Calculated properties

## monoclinic InCu2Pd8 (C2/m), (100)-oriented surface, 19.8 Å thin film
r2SCAN+SOC results
remark: doubtful: it includes the strain energy of another functional's geometry
γ_surf: 1.76 J m⁻²

## Nb3Te4 (P63/m)
OFR2 results
remark: doubtful: it includes the strain energy of another functional's geometry
ΔHf: -0.53 eV/atom

## rhombohedral Ta4CaNa3N8 (R-3m)
PET-MAD-S 1.6 (machine-learned potential) results
ΔHf: -1.23 eV/atom

## rhombohedral Cd3Mg2S4Se (R3m), (11-20)-oriented surface, 6.2 Å thin film
MS-PBEl results
E_vac − E_CBM: 3.36 eV

## tetragonal cadmium diarsenide (P41212)
r2SCAN+D3(BJ) results
ΔHf: -0.11 eV/atom
experimental value: CdAs2 (I4122): formation enthalpy -4.2 kcal/mol (298 K)

## K2BeO2 (P21/c), (010) surface, 8.6 Å film
DFT-PBEsol results
calculated min. direct gap: 2.166 eV

## hexagonal Ti2PSb (P63/mmc), Sb-site Sn (Sn_Sb), 1 of 8 replaced
DFT-PBEsol results
substitution energy E_sub: 0.71 eV

## trigonal Zn2Mg2S3Te (P3m1), neutral native Zn interstitial (Zn_i), 32-atom simulation cell
MS-B86bl results
remark: doubtful
total spin magnetic moment of the cell: 0.112 μB
maximum local spin moment: 0.026 μB